Calculated properties

When lanthanum magnesium indium carbide (La₆MgInC₂) (P4/mmm) is calculated with DFT (PBEsol), the formation energy is -0.18 eV per atom.